We ran PBEsol ΔSCF on r2SCAN+rVV10 geometries on a surface Co atom (bonded to 9 Co, and to Al of the adsorbate; 0.2 Å above the adsorbate-free surface's top heavy atom; one of 2 alike) beside the adsorbed product of the step AlHMe2 → AlMe2* + H* on bare Co(0001) (coverage 1.19 per nm²) (remark: its lab check passed, but had no case like this; the product may have lower forms; about the mean of a spin-split line) and found that its XPS chemical shift of Co 2p3/2 from the substrate component is -0.14 eV.